1. the reaction WF6* + SiH3* → WF5* + SiH3F* on W(110): optB88-vdW//rev-vdW-DF2 (remark: the same calculation in rev-vdW-DF2 missed its lab check; an adsorbed state has a lower form, perhaps behind a barrier; DFT didn't follow the whole path; the top lies below the separated reactants or products) activation barrier from the separately adsorbed reactants -0.01 eV
2. the reaction Ir(Cp)* + H* → Ir* + CpH* on Ir(100): optB88-vdW//rev-vdW-DF2 (remark: the same calculation in rev-vdW-DF2 missed its lab check; only an estimate, as no saddle converged) activation barrier from the separately adsorbed reactants 2.13 eV
3. the reaction ZrCpCl3* + H* → ZrCl3* + CpH* on Si-terminated ZrSi2(021) (axes c < a < b): optB88-vdW//rev-vdW-DF2 (remark: the same calculation in rev-vdW-DF2 missed its lab check; the saddle is only one stage's, and another may be higher; DFT didn't follow the whole path) activation barrier from the separately adsorbed reactants 2.20 eV
4. surface step TiF4* + SiCl3* → TiF3* + SiCl3F* on the Si/Ti-terminated (0001) face of Ti5Si3: r2SCAN+rVV10//rev-vdW-DF2 (remark: the same calculation in rev-vdW-DF2 missed its lab check; run without spin, with rev-vdW-DF2's change with spin added; the program warned about an electronic state; the barrier may be too low, as DFT didn't follow the whole path; a much lower path may exist) activation barrier from the separately adsorbed reactants 1.62 eV